We ran optPBE-vdW on Cl3 H3 S3 Ti1 Zr2 (space group Cm) and found that its energy of formation is -1.4 eV per atom.
We ran SevenNet-l3i5 (machine-learned potential) on Ga1 Ru1 Zn1 (space group Pmmm) and found that its energy of formation is -0.3 eV per atom.
When AgAlO<sub>2</sub> (silver aluminate) (space group Pna2<sub>1</sub>) is calculated with LDA (remark: doubtful: it includes the strain energy of another functional's geometry), the energy of formation is -2.1 eV per atom.
We ran r²SCAN on Pb3MgSe2Te2 (space group R3m) and found that its energy of formation is -0.7 eV per atom.
When Ga3AlN2P2 (space group P3m1) is calculated with r²SCAN, the energy of formation is -0.4 eV per atom.
We ran r2SCAN+SOC on Hf2 N2 Ti1 (space group R-3m) (remark: doubtful: it includes the strain energy of another functional's geometry) and found that its energy of formation is -1.6 eV per atom.
We ran PBEsol on Br1 Cl1 I1 Li3 (space group Cc) and found that its energy of formation is -1.6 eV per atom.
We ran MS0 on Ag2 Pb1 Se2 (space group I4/mmm) and found that its energy of formation is -0.1 eV per atom.
When Se1 Te2 Zr1 (space group P2<sub>1</sub>/m) is calculated with r2SCAN+D3(BJ)-ATM, the energy of formation is -1.0 eV per atom.
When Cl6 Ge2 Sr1 (space group C2/m) is calculated with HSE06 (remark: doubtful: it includes the strain energy of another functional's geometry), the energy of formation is -1.3 eV per atom.
We ran PET-OMAD-S (machine-learned potential) on H6 K1 Lu1 Ru1 (space group F-43m) and found that its energy of formation is -0.3 eV per atom.
When Ba4 S1 Se3 (space group Pmmm) is calculated with WC, the energy of formation is -2.2 eV per atom.
We ran r2SCAN+rVV10 on Nb1 Ni1 Ti1 (space group I4mm) and found that its energy of formation is -0.2 eV per atom.
When Al8 Cu1 Ti2 (space group P4/mmm) is calculated with r²SCAN, the energy of formation is -0.3 eV per atom.
We ran optPBE-vdW on Au1 In1 Sn1 (space group Ima2) and found that its energy of formation is -0.1 eV per atom.
We ran MS0 on Ca1 Hg2 Mg2 (space group I4/mmm) and found that its energy of formation is -0.5 eV per atom.
When MgGeSe2 (space group P-3m1) is calculated with HSE06, the energy of formation is -0.7 eV per atom.
We ran MS-PBEl on AlB3N3P (space group R3m) and found that its energy of formation is -0.6 eV per atom.
We ran WC on Mo1 P4 Ta1 W2 (space group P-6m2) (remark: doubtful: it includes the strain energy of another functional's geometry) and found that its energy of formation is -0.7 eV per atom.
We ran PBEsol on Ce4 Ge3 Mn4 Si1 (space group I4mm) and found that its energy of formation is -0.4 eV per atom.
We ran r²SCAN on Fe1 Ga2 (space group Pmmm) and found that its energy of formation is -0.1 eV per atom.
When Ga2 N2 Nb1 Zr3 (space group P3m1) is calculated with HSE06, the energy of formation is -1.1 eV per atom.
When Ag1 In1 Te4 Zn2 (space group I-42m) is calculated with PBEsol, the energy of formation is -0.3 eV per atom.
When Ba1 Ca5 Ga2 O2 (space group I4/mmm) is calculated with HSE06, the energy of formation is -1.3 eV per atom.
When SrBi2O4 (space group C2/m) is calculated with HSE06+D3(BJ), the energy of formation is -1.8 eV per atom.
When L12 Ag<sub>3</sub>Mg is calculated with r2SCAN+D3(BJ), the energy of formation is -0.1 eV per atom.
When Al1 Bi1 Te2 (space group C2/c) is calculated with HSE06, the energy of formation is -0.3 eV per atom.
We ran HSE06 on Lu1 N2 Ta1 (space group P6<sub>3</sub>/mmc) and found that its energy of formation is -1.6 eV per atom.
We ran PBEsol on LaYCu2In6 (space group Amm2) and found that its energy of formation is -0.3 eV per atom.
We ran LDA on Hg2 S1 Se1 (space group P1) (remark: doubtful: it includes the strain energy of another functional's geometry) and found that its energy of formation is -0.2 eV per atom.
We ran LDA on CuHg2GaTe3S (space group Cm) and found that its energy of formation is -0.2 eV per atom.
When Al3 Mn1 Rh2 (space group P4/mmm) is calculated with PET-OMat-S (machine-learned potential), the energy of formation is -0.8 eV per atom.